formula, symmetry, case, functional, IP [eV], measured
In7GaO12(110), C2/c, "outermost layer InO3, subsurface 2 In, from the bulk band edges", r²SCAN, 6.24, -
silver selenate(111), Fddd, "outermost layer Ag, subsurface O, from the bulk band edges", r²SCAN, 5.99, -
CuZn2GaTe4(101), I-42m, "outermost layer a half-occupied layer of Cu, subsurface Te, from the bulk band edges", HSE06, 5.29, -
scheelite SrWO4, I41/a, "(001) surface, ending in 2 O over SrW, from the bulk band edges", r²SCAN, 7.60, -
Mg2FeTeO6(001), P1, "outermost layer Fe, subsurface 3 O, from the bulk band edges", r2SCAN+U, 5.23, -
cubic calcium titanate(210), Pm-3m, "outermost layer a half-occupied layer of CaO, subsurface TiO2, from the bulk band edges", r²SCAN, 6.16, -
barium magnesium disilicate(010), C2/c, "outermost layer 2 Ba, subsurface 2 O, from the bulk band edges", r²SCAN, 4.15, -
BaS2O7, P-1, "(01-1) surface, ending in O over S and 2 O, from the bulk band edges", HSE06, 9.73, -
half-Heusler YNiBi, F-43m, "(100) surface, ending in YBi over Ni, from the bulk band edges", HSE06, 3.33, -
altaite (lead telluride), -, "(111)-oriented surface, outermost layer a half-occupied layer of Pb, subsurface Te, from the bulk band edges", HSE06, 4.30, PbTe (Fm-3m): ionisation energy 5 eV (photoemission threshold)
CsAg3Se2, C2/m, "(001) surface, ending in Cs over Se, from the bulk band edges", HSE06, 2.79, -
Gd2NiO4(101), I4/mmm, "outermost layer NiO, subsurface O, from the bulk band edges", HSE06, 4.64, -
Ag2CdGeS4(110), Pna2_1, "outermost layer CdGeS2, subsurface AgCdS, from the bulk band edges", r²SCAN, 6.16, -
SrMgAsF(102), P4/nmm, "outermost layer MgF, subsurface As, from the bulk band edges", r²SCAN, 4.12, -
AgGaTeSe, Cc, "(110) surface, ending in Te over Ga, from the bulk band edges", HSE06, 5.61, -
MgCdSn2P4(101), I-4, "outermost layer a half-occupied layer of P, subsurface Cd, P and Sn, from the bulk band edges", r2SCAN+rVV10, 5.11, -
nowackiite (Cu6Zn3As4S12), -, "(01-12)-oriented surface, outermost layer AsS, subsurface AsS and Cu, from the bulk band edges", r²SCAN, 5.20, -
Sr3AsN(121), Pnma, "outermost layer Sr (out of 4 Sr), subsurface 3 Sr (out of 4 Sr) and Sr, from the bulk band edges", HSE06, 1.78, -
C20H12FeN8Pd(-111), P-1, "outermost layer H, subsurface H (out of CH), a half-occupied layer of N, a half-occupied layer of C, C, a half-occupied layer of N, C (out of CH), CH2 and C, from the bulk band edges", r2SCAN+rVV10, 4.98, -
SiC, P63mc, "(10-10) surface, ending in SiC (out of Si5C5) over Si4C4 (out of Si5C5) and Si6C6, from the bulk band edges", HSE06, 6.18, "SiC (cubic, F-43m): ionisation energy 7 eV (photoemission threshold)"
Ca3In2P4(010), Pnnm, "outermost layer Ca, subsurface P, from the bulk band edges", r²SCAN, 3.21, -
dimagnesium carbide(331), Fm-3m, "outermost layer Mg, subsurface C, from the bulk band edges", r²SCAN, 3.76, -
C7H9Cl4Hg2NO(010), P-1, "outermost layer H (out of CNH2), subsurface H, C (out of 3 C), a half-occupied layer of C, H, H, CH, a half-occupied layer of C, 2 C (out of 3 C), H, CNH (out of CNH2) and O, from the bulk band edges", r2SCAN+rVV10, 5.31, -
Tl4Ta2S11(110), P-1, "outermost layer TlS3, subsurface Tl, from the bulk band edges", HSE06, 5.33, -